| Formula | Symmetry | Functional | Result |
|---|---|---|---|
| TlCr2V3S8 | Cm | HSE06 | calculated minimum direct band gap 1.80 eV; calculated E_g (with SOC) 1.59 eV |
| Cr3Si-type Ta3Pt | - | r2SCAN | average Bader volume of Ta 15.4 Å^3; average Bader volume of Pt 22.7 Å^3 |
| NiPt2B | Pnma | r2SCAN | site-resolved magnetic moment (Ni) 0.46 Bohr magnetons; site-resolved magnetic moment (Pt) 0.06 Bohr magnetons |
| Ca2Pd3Sb4 | I4/mmm, #139 | r2SCAN | cell volume per atom 23.5 A^3/atom |